DFT results

α-quartz SiO2 [P3_221], Ga substituting for Si adjacent to N substituting for O, charge -1, spin 1/2, about C1 symmetry, nucleus: O with 1 Si at 1.57 Å and 1 Ga at 1.81 Å, 2.96 Å from the atom with the most spin / hybrid DFT (HSE06) / principal ¹⁷O hyperfine value (smallest in size): -4.44 MHz / principal ¹⁷O hyperfine value (middle in size): -4.45 MHz / principal ¹⁷O hyperfine value (largest in size): -11.3 MHz / core-polarization part of the isotropic ¹⁷O hyperfine coupling: 1.55 MHz